DFT results

K3NaZr2Te6 (space group C2/m) was studied in r2SCAN+rVV10, where its K 3p orbital occupancy per atom equals 6.0, its mean energy of the filled potassium 3p states measured from the valence band edge equals -14.04 eV, its Zr 4d orbital occupancy per atom equals 2.7, its Te 5s orbital occupancy per atom equals 1.8, its mean energy of the filled tellurium 5s states measured from the valence band edge equals -10.35 eV and its Te 5p orbital occupancy per atom equals 4.8.

Within r2SCAN+rVV10, PSe (space group C2/m) is found to have a cell volume per atom of 25.1 Å^3/atom.